DFT results

With HISS, we obtain for a Ti$_\text{La}$ center in A-lanthana (net spin 1 μB at charge +2 and 0 μB at charge +1) (remark: the host also self-traps holes; such values missed their lab check) a vertical photoionisation energy for hole release from charge state +2 of 2.36 eV.